{"compound": "Sc6NiPd2Zn3", "space_group": "Cmmm, orthorhombic", "method": "LDA (VWN)", "remark": "doubtful: it includes the strain energy of another functional's geometry", "energy of mixing from Sc2PdZn and Sc2NiZn in the P4/mmm structure [meV/atom]": 6.716}